Computed values

Ta3V4 (space group I4/mmm) | DFT-r2SCAN | elastic constant C33: 275.8 GPa | elastic constant C44: 34.76 GPa | Poisson's ratio (Hill average): 0.397 | longitudinal speed of sound in a polycrystal: 4.687 km/s | transverse speed of sound in a polycrystal: 1.938 km/s | elastic Debye temperature: 262.6 K
BaSrS2O8 (space group P-3m1) | DFT (LDA) | elastic constant C33: 109.0 GPa | elastic constant C44: 36.94 GPa | Poisson's ratio (Hill average): 0.340 | longitudinal speed of sound in a polycrystal: 5.412 km/s | transverse speed of sound in a polycrystal: 2.662 km/s | elastic Debye temperature: 354.7 K